Pt4S3Se5 (P3m1), P3m1 order with 38% unlike pairs
functional: optB88-vdW
remark: doubtful: it includes the strain energy of another functional's geometry
energy relative to the P3m1 order with 25% unlike pairs: 1.014 meV/atom

Mg3Zn5O8 (P3m1, no. 156), P3m1 order with 12% unlike pairs
functional: PBE
remark: doubtful: it includes the strain energy of another functional's geometry
energy relative to the P3m1 order with 25% unlike pairs: 1.099 meV/atom

HgZnSe2 (P6_3mc, no. 186), P3m1 order with 50% unlike pairs
functional: PBE
energy relative to the P3m1 order with 25% unlike pairs: 1.526 meV/atom

SnSiC2 (P3m1), P3m1 order with 12% unlike pairs
functional: PET-MAD-S 1.6 (machine-learned potential)
energy relative to the P3m1 order with 25% unlike pairs: 3.717 meV/atom

GaAlN2 (P3m1, no. 156), P3m1 order with 50% unlike pairs
functional: PBE
energy relative to the P3m1 order with 25% unlike pairs: 1.130 meV/atom

HgZnS2 (P3m1, no. 156), P3m1 order with 12% unlike pairs
functional: PET-OMat-S (machine-learned potential)
energy relative to the P3m1 order with 25% unlike pairs: -0.786 meV/atom

InAlN2 (P3m1), P3m1 order with 12% unlike pairs
functional: PBE
energy relative to the P3m1 order with 25% unlike pairs: -0.168 meV/atom

TiSiC2 (P3m1, no. 156), P3m1 order with 12% unlike pairs
functional: PBE
energy relative to the P3m1 order with 25% unlike pairs: -18.25 meV/atom